Computed values

Q: What does HSE06 give for Sn on Te's site in free-standing monolayer 2H-MoTe2 (remark: not checked against measurements)?
A: The formation energy when neutral (from α-Sn and solid Te) is 2.21 eV.

Task: estimate the HSE06 result for Al adatom on a freestanding 2H-WSe2 monolayer (remark: not checked against measurements).
Answer: E_f(q = 0), μ_Al = μ(fcc Al) 2.71 eV

Q: What does r2SCAN+rVV10 give for a vacancy of Se in free-standing monolayer 1T-SnSe2 (remark: not checked against measurements)?
A: The E_form of the neutral state, Se-rich limit (μ_Se = bulk Se) is 1.59 eV, the neutral-state formation energy at the Sn-rich chemical potential limit is 1.03 eV and the neutral-state formation energy at the Se-rich chemical potential limit is 1.59 eV.

Task: estimate the rev-vdW-DF2 result for As on S's site in free-standing monolayer 1T-PtS2 (remark: a lower bound, as the guest's own compounds aren't counted; not checked against measurements).
Answer: defect formation energy in the neutral charge state, Pt-rich limit, elemental solid As reference 0.75 eV and defect formation energy in the neutral charge state, S-rich limit, elemental solid As reference 1.24 eV

Q: What does r2SCAN+rVV10 give for one N adatom on the S-terminated face of free-standing Janus MoSSe monolayer (2H phase) (remark: the same atoms are lower as another defect; not checked against measurements)?
A: The neutral-state formation energy with gaseous N2 as the reference phase is 3.60 eV.

Task: estimate the r2SCAN+rVV10 result for free-standing 2H-MoS2 ML with Hf at one Mo site and an H atom adsorbed beside it (remark: the same atoms are lower as another defect; not checked against measurements).
Answer: formation energy when neutral (from hcp Hf, H2 gas and bcc Mo) -0.20 eV

Q: What does HSE06 give for an adatom of S on free-standing monolayer WS2 (2H) under 2% biaxial tension (remark: not checked against measurements)?
A: The ΔHf for q = 0 with α-S as the reservoir is 1.28 eV, the neutral-state formation energy at the W-rich chemical potential limit is 2.63 eV and the neutral-state formation energy at the S-rich chemical potential limit is 1.28 eV.

Task: estimate the r2SCAN+rVV10 result for C on Se's site in free-standing monolayer 1T-PtSe2 (remark: depends on the cell's size; not checked against measurements).
Answer: formation energy when neutral (from graphite and solid Se) 3.85 eV

Task: estimate the HSE06 result for O-for-B substitution in a suspended h-BN monolayer (remark: the same atoms are lower as another defect; depends on the cell's size; a lower bound, as the guest's own compounds aren't counted; not checked against measurements).
Answer: formation energy of the neutral defect under B-rich conditions, with μ_O referenced to O2 gas 8.03 eV and formation energy of the neutral defect under N-rich conditions, with μ_O referenced to O2 gas 5.36 eV

Task: estimate the HSE06 result for substitutional Mg on the Ga site in freestanding GaSe monolayer (remark: not checked against measurements).
Answer: formation energy when neutral (from hcp Mg and solid Ga) 0.27 eV

Q: What does rev-vdW-DF2 give for CN on Se's site in free-standing monolayer 2H-MoSe2 (remark: a lower bound, as the guest's own compounds aren't counted; not checked against measurements)?
A: The formation energy of the neutral defect under Mo-rich conditions, with C from graphite and N from N2 gas is 2.16 eV and the formation energy of the neutral defect under Se-rich conditions, with C from graphite and N from N2 gas is 3.08 eV.

Task: estimate the r2SCAN+rVV10 result for one Ti adatom on the Se-terminated face of free-standing Janus WSSe monolayer (2H phase) (remark: the same atoms are lower as another defect; not checked against measurements).
Answer: E_f^0 referenced to hcp titanium 3.41 eV

Q: What does HSE06 give for S-substitutional F in freestanding ML 1T-HfS2 (remark: depends on the cell's size; a lower bound, as the guest's own compounds aren't counted; not checked against measurements)?
A: The formation energy of the neutral defect under Hf-rich conditions, with μ_F referenced to F2 gas is -4.32 eV and the formation energy of the neutral defect under S-rich conditions, with μ_F referenced to F2 gas is -1.66 eV.

Q: What does r2SCAN+rVV10 give for P adatom on free-standing phosphorene (remark: not checked against measurements)?
A: The formation energy when neutral (from black P) is 1.60 eV and the formation energy when neutral (with P from the monolayer itself) is 1.51 eV.

Task: estimate the r2SCAN+rVV10 result for Hf-substitutional Nb in freestanding ML 1T-HfSe2 (remark: not checked against measurements).
Answer: formation energy when neutral (from bcc Nb and hcp Hf) 2.26 eV

Task: estimate the rev-vdW-DF2 result for C on S's site in free-standing monolayer GeS (puckered) (remark: not checked against measurements).
Answer: formation energy when neutral (from graphite and α-S) 4.09 eV